Simulation summary

We ran SCAN on tetragonal TiO₂ (P4₂/nmc) (at 10 GPa) (remark: doubtful: it includes the strain energy of another functional's geometry) and found that its enthalpy relative to the P21/c structure is 91.67 meV/atom.